{"compound": "Cp2MoH2/O2/CH3OH thermal ALD process for Mo on Mo(110)", "system": "doses: 10 Pa for 2 s then 100 Pa for 10 s then 100 Pa for 10 s, with 5 s purges", "method": "a mean-field microkinetic model on optB88-vdW//rev-vdW-DF2 (worse than guessing on published processes)", "remark": "this model missed its lab check; the precursor already loosens a ligand as it lands; the model has no sink for the precursor's carbon, so any that stays limits growth; saturation is unsure, as dense layers rebuild the surface; no growth of Mo, with solid MoO2 favoured; that may be false, as this functional puts deposition too far uphill; the cycles swing, perhaps falsely, and their mean is taken", "net growth per cycle (GPC) of Mo at 100 °C [atoms/nm²]": 0.037}
{"compound": "thermal ALD of Mo2N on Mo/N-terminated β-Mo2N(001) from MoH2Cp2, then N2H4", "system": "doses: 10 Pa for 2 s then 100 Pa for 10 s, with 5 s purges", "method": "a mean-field microkinetic model on r2SCAN+rVV10//rev-vdW-DF2 (worse than guessing on published processes)", "remark": "this model missed its lab check; the model lacks some of a nitride's states, so a lack of growth may be false; the precursor already loosens a ligand as it lands; the model has no sink for the precursor's carbon, so any that stays limits growth; saturation is unsure, as dense layers rebuild the surface; no growth of Mo2N, with solid C favoured; that may be false, as this functional puts deposition too far uphill", "net growth per cycle (GPC) of Mo at 100 °C [atoms/nm²]": 0.00, "net growth per cycle (GPC) of N at 100 °C [atoms/nm²]": 0.00, "net growth per cycle (GPC) of Mo at 200 °C [atoms/nm²]": 0.00, "net growth per cycle (GPC) of N at 200 °C [atoms/nm²]": 0.00, "net growth per cycle (GPC) of Mo at 300 °C [atoms/nm²]": 0.00, "net growth per cycle (GPC) of N at 300 °C [atoms/nm²]": 0.00}
{"compound": "thermal ALD of MoSi2 on Mo/Si-terminated tetragonal MoSi2(110) from Mo(CO)6, then Si3H8", "system": "doses: 10 Pa for 2 s then 100 Pa for 10 s, with 5 s purges", "method": "a mean-field microkinetic model on optB88-vdW//rev-vdW-DF2 (worse than guessing on published processes)", "remark": "this model missed its lab check; growth from the precursor alone may be false; the model has no sink for the precursor's carbon, so any that stays limits growth; no growth of MoSi2, with solid SiC favoured; that may be false, as this functional puts deposition too far uphill", "net growth per cycle (GPC) of Mo at 100 °C [atoms/nm²]": 0.00, "net growth per cycle (GPC) of Si at 100 °C [atoms/nm²]": 0.00}